Simulation summary

## TiCoPtCu (Pmmm)
DFT-PBE results
remark: doubtful
D(E) averaged from about 0.2 eV below to about 0.2 eV above EF: 0.245 states/eV per atom

## HfTi3O8 (Cmmm), -1.5% biaxial strain in the (100) plane
DFT-r2SCAN results
cell volume per atom: 10.7 A^3/atom